Computed values

| Crystal | Space group | Theory | Energy above hull [meV/atom] | Density [g/cm³] |
|---|---|---|---|---|
| tetragonal CoLa2O4 | #139 | r²SCAN+U | 26 | 6.94 |